Simulation summary

## lithium gold titanium oxide LiAu3Ti2O6 (C2/m)
HSE06 results
theoretical energy gap: 1.48 eV

## intermetallic PtCu (Fd-3m), (100)-oriented surface
r2SCAN results
surface energy σ: 1.91 J/m^2

## Na7EuBe8SiO4(AsO4)7 (I-4)
HSE06 results
theoretical energy gap: 2.51 eV

## MnP-type ZrTe (Pnma)
r²SCAN+rVV10 results
formation energy: -1.04 eV/atom

## titanium tin oxide TiSn6O8 (I-4)
r²SCAN+rVV10 results
average volume per atom: 18.8 Å3/atom

## niobium oxide Nb3O7 (C2/m)
r2SCAN results
average volume per atom: 14.0 Å3/atom

## Ba4TcO6 (R-3c)
r2SCAN results
average volume per atom: 17.6 Å3/atom

## tantalum tungsten nitride Ta35WN18 (Cm), isolated W solute atom
r2SCAN results
impurity solution enthalpy: 1.04 eV
enthalpy of solution of the dopant at saturation: 1.04 eV
ΔV per solute atom: -1.7 Å3
E_b (solute–vacancy): 0.48 eV

## Li4CaSi2S2 (P-3m1), neutral missing S atom, S-rich conditions
r2SCAN results
ΔE_f: 5.21 eV

## Hf3Pt3CuInSn2 (Imm2), (010)-oriented surface
r2SCAN results
work function Φ: 4.13 eV

## Hf16Ti7IrO47F (Amm2)
r²SCANh results
bandgap calculated with spin–orbit coupling (SOC): 1.98 eV
crystal density: 8.11 g/cm^3
E_hull (compound itself excluded from the hull): 64 meV/atom

## potassium indium telluride KInTe2 (P-4m2)
r²SCAN+rVV10 results
formation energy: -0.71 eV/atom